1. LiYTe₂ (lithium yttrium telluride) (I4₁/amd, tetragonal), H interstitial (Hᵢ): the study of a defect (r2SCAN+rVV10, against HSE06's band edges) mid-gap defect formation energy in the most favourable chemical-potential limit 1.72 eV, ΔE_form(H_i, q = +1, EF = E_VBM) for a H₂ gas reservoir 0.95 eV
2. InAlS₃ (indium aluminum sulfide) (I4₁/amd, tetragonal), substitutional P impurity at the S site (P_S): the study of a defect (r2SCAN, against HSE06's band edges) mid-gap defect formation energy in the most favourable chemical-potential limit 0.98 eV
3. beta-aluminum hydride, substitutional Be impurity at the Al site (Be_Al): the study of a defect (r2SCAN, against HSE06's band edges) mid-gap defect formation energy in the most favourable chemical-potential limit 1.64 eV
4. ordered AlAs₀.₈P₀.₂ (Cmc2₁, orthorhombic), substitutional Be impurity at the Al site (Be_Al): the study of a defect (r2SCAN, against HSE06's band edges) mid-gap defect formation energy in the most favourable chemical-potential limit -0.05 eV